Task: estimate the r2SCAN result for YRuWO6 (space group #33).
Answer: formation energy from the elements -2.43 eV/atom

Q: What does r2SCAN+rVV10 give for Ba4InSb3O12 (space group #141)?
A: The formation energy from the elements is -2.39 eV/atom.

Task: estimate the r2SCAN+rVV10 result for the (100) surface of Li2MgSnTe4 (space group #82).
Answer: surface energy 0.49 J m-2

Q: What does PBEsol give for the (111) surface of Ru2NbGe (space group Fm-3m)?
A: The surface energy is 1.71 J m-2.

Task: estimate the the bands' velocities (r2SCAN, with PBEsol's spin-orbit correction) result for TaSiAs (space group #129) (spin-orbit: if heavy).
Answer: unscreened plasma frequency (r2SCAN, spin-orbit corrected where applicable) 2.22 eV

Task: estimate the HSEsol result for Ga4GeS4 (space group #205).
Answer: average volume per atom 20.6 Å3/atom

Task: estimate the PBEsol result for the (100) surface of actinium(III) oxide (space group #12).
Answer: surface energy 0.82 J m-2

Q: What does r2SCAN+rVV10 give for K6ScHf2Te6Cl3 (space group #162)?
A: The crystallographic density Dx is 4.55 g/cc, the formation energy with respect to competing phases is 26 meV per atom, the cohesive energy Ec is 3.89 eV/atom and the electronic DOS g(EF) is 0.32 per eV per atom.

Task: estimate the r2SCANh result for YAuO2 (space group #166).
Answer: computed Eg 3.62 eV

Q: What does r2SCAN give for SiO2 (space group C2/m)?
A: The formation energy from the elements is -3.00 eV/atom.
Measurements on SiO2 (phase not stated) find a formation enthalpy of -910.9 kJ/mol (298 K).

Q: What does PBE0 give for lutetium orthoborate (space group #190)?
A: The static relative permittivity is 8.7.

Q: What does r2SCAN give for Co3RuB5 (space group #141) (remark: the magnetic order is undecided)?
A: The magnetization M is 0.00 Bohr magnetons per atom.